Calculated properties

HSE06 run on Ti10PdPt in C2/m, No. 12 finished: average DOS within approximately ±0.4 eV of the Fermi level = 0.826 states/eV per atom
r²SCAN run on B-Ta2O5, -3% [100] uniaxial strain (remark: doubtful) finished: directionally averaged hole effective mass (harmonic mean) = 3.662 m_0
HISS run on C7H4Cl2O in P21, No. 4, +3% biaxial strain parallel to (001) (remark: doubtful) finished: directionally averaged hole effective mass (harmonic mean) = 3.122 m_0
MEAM (force field) run on MnFeNi6 in P4/mmm, No. 123, at 4 GPa finished: cell volume per atom = 11 Å³/atom
r²SCAN run on PbMgSe2 in Pmc21, No. 26 finished: cell volume per atom = 32 Å³/atom
r²SCAN run on CaCdPH in R-3m, No. 166 finished: cell volume per atom = 19 Å³/atom
MACE-MPA-0 (machine-learned potential) run on Sr6In2O in Fm-3m (remark: without LO-TO splitting) finished: ω_max(Γ) = 201 cm^-1
LDA run on RuCuPtAl in F-43m, No. 216 (remark: doubtful) finished: average DOS within approximately ±0.2 eV of the Fermi level = 1.328 states/eV per atom, largest atomic spin magnetic moment = 0.000 μ_B
PBEsol run on Mn2Ti3GaS8 in R-3m, No. 166, constrained to the Mn2Cr3GaS8 lattice finished: polycrystalline transverse sound velocity = 2.691 km/s, Θ_D (elastic) = 345.0 K
SOGGA11 run on HfMnIrRh in F-43m, No. 216 finished: cell volume per atom = 16 Å³/atom
WC run on YScSb in P4/nmm, No. 129 finished: bulk modulus = 78 GPa
HSE06 run on Cd2SiTe4 in I-42m, No. 121 finished: calculated E_g (direct) = 2.365 eV, directionally averaged hole effective mass (harmonic mean) = 0.511 m_0
HISS run on CuAuInSn2 in P3m1, No. 156 (remark: without LO-TO splitting) finished: ω_max(Γ) = 190 cm^-1
MS1 run on SrNi3O4 in P4/mmm finished: calculated band gap E_g = 0.0 eV
r²SCAN run on Ag2MgSiSeTe3 in Cm, No. 8 (remark: doubtful) finished: directionally averaged hole effective mass (harmonic mean) = 0.322 m_0
SevenNet-0 (machine-learned potential) run on LaZnGe2 in P21/m, No. 11 finished: heat of formation = -0.6 eV atom⁻¹
HSE06 run on GeTeSe in P-3m1, No. 164 finished: average DOS within approximately ±0.4 eV of the Fermi level = 0.377 states/eV per atom
r²SCAN run on Ba2TlSbO6 in Fm-3m, No. 225 (remark: doubtful: the gap is so narrow that the bands may be crossed or inverted) finished: calculated band gap E_g = 0.1 eV
LDA run on ordered SnSe0.75Te0.25, 2D form (remark: doubtful) finished: conduction-band effective mass = 0.15 m_0
PBEsol run on Cu2Ga2S3Te in C2 finished: cell volume per atom = 20 Å³/atom
HSE06 run on Sb3GaN4 in P3m1, No. 156 finished: calculated band gap E_g = 0.8 eV
PBEsol run on ScRhSnAl4 in P4/mmm, No. 123 finished: bulk modulus = 103 GPa
PBEsol run on Sc2CoAs in Amm2 finished: polycrystalline transverse sound velocity = 3.201 km/s, Θ_D (elastic) = 414.4 K
DD-PBE0 run on RbScSSe in R3m, No. 160 finished: calculated band gap E_g = 2.6 eV